DFT results

## trigonal ordered BaCd0.5Zn0.5OS (space group P3m1), (11-20) face, 8.2 Å film
r²SCAN+rVV10 results
CBM depth below vacuum: 1.9 eV

## BaCuSi (space group P-6m2), (11-20) surface, 8.2 Å film
PBEsol results
calculated E_gap: 0.0 eV

## tetragonal NiAsO4 (space group I41md), (110) face, 13.2 Å film
PBEsol results
surface energy per unit area: 0.7 J/m²

## rhombohedral HfNb2Cr2N5 (space group R3m), molybdenum incorporated on the chromium sublattice (site 1 of 2), 1 in 8
vdW-DF-cx results
highest spin moment of any atom: 2.396 Bohr magnetons

## tetragonal BaCa2Mg (space group P4/mmm)
PBEsol results
volume: 40 Å³/atom

## orthorhombic Ca5Mg3C16 (space group Fmmm)
LDA results
remark: doubtful: it includes the strain energy of another functional's geometry
formation enthalpy: 0.3 eV atom⁻¹

## orthorhombic La6Ru6Zn2Cd (space group Immm)
BEEF-vdW results
density of states within about 0.4 eV of the Fermi energy: 0.818 states/eV per atom

## stannite Cu2ZnSnSe4, manganese incorporated on the copper sublattice, 1 in 8
r2SCAN results
remark: doubtful: the moment doesn't fit the electron count, so bands are partly filled on this k-mesh
total spin magnetic moment of the cell: 4.519 Bohr magnetons
highest spin moment of any atom: 4.356 Bohr magnetons

## tetragonal TaW7 (space group P-4m2)
optB88-vdW results
density of states within about 0.4 eV of the Fermi energy: 0.523 states/eV per atom

## RuO2 (space group P42/mnm), (100) surface, 8.9 Å film
r2SCAN results
surface energy per unit area: 1.7 J/m²

## tetragonal La2RuPt3P4 (space group P-4m2), scandium incorporated on the lanthanum sublattice, 1 in 8
BLYP results
remark: doubtful: it includes the strain energy of another functional's geometry
substitution energy: 1.4 eV

## MnTeMoO6, neutral missing oxygen atom (site 3 of 3) in a sheet, 36-atom cell
HISS results
remark: doubtful
CBM depth below vacuum: 4.4 eV

## trigonal Y2Rh3PdIn2 (space group P3m1), neutral antisite palladium on the rhodium sublattice (next to 3 In, 1 Pd, 3 Rh and 4 Y), 32-atom cell
MGGAC results
density of states within about 0.4 eV of the Fermi energy: 0.555 states/eV per atom

## orthorhombic La2AsSe (space group Pmmn)
EV93 results
density of states within about 0.4 eV of the Fermi energy: 0.446 states/eV per atom

## Co2Te2ClBr (space group Pmm2), neutral Te-on-Co antisite (next to 2 Br and 4 Te), 24-atom cell
BEEF-vdW results
remark: doubtful
density of states within about 0.4 eV of the Fermi energy: 0.499 states/eV per atom
total spin magnetic moment of the cell: 0.014 Bohr magnetons

## CoAlCl6, neutral Co vacancy in a sheet, 32-atom cell
HLE17 results
total spin magnetic moment of the cell: 3 Bohr magnetons
highest spin moment of any atom: 0.287 Bohr magnetons

## tetragonal KNaAuAsO4 (space group I-4)
PBEsol results
volume: 15 Å³/atom

## orthorhombic InCrS3 (space group Cmc21), 2D slab, 2 layers
MS1 results
CBM depth below vacuum: 4.6 eV

## tetragonal PbTiO3 (space group P4mm), Ta substituting for Pb, 1 in 8
PBEsol results
calculated maximum gap around the Fermi energy: 1.910 eV
calculated HOMO-LUMO gap: 0.000 eV

## orthorhombic Cr3Co (space group Cmcm)
optB88-vdW results
remark: doubtful
net magnetic moment μ: 0.7 Bohr magnetons per atom

## trigonal ordered Mg0.25Zn0.75S (space group P3m1), bromine incorporated on the sulfur sublattice (site 7 of 8), 1 in 24
r2SCAN results
remark: doubtful
total spin magnetic moment of the cell: 0.340 Bohr magnetons
highest spin moment of any atom: 0.011 Bohr magnetons

## In4N2PAs (space group P-42m), Si substituting for P, 1 in 4
PBEsol results
substitution energy: 1.5 eV

## triclinic TiNb4TaC6 (space group P1), neutral missing carbon atom (next to 5 Nb and 1 Ta), 36-atom cell
r2SCAN results
density of states within about 0.4 eV of the Fermi energy: 0.327 states/eV per atom

## monoclinic Sc8PdCu2 (space group C2/m), (110) face, 8.9 Å film
HSE06 results
remark: doubtful: it includes the strain energy of another functional's geometry
surface energy per unit area: 1.5 J/m²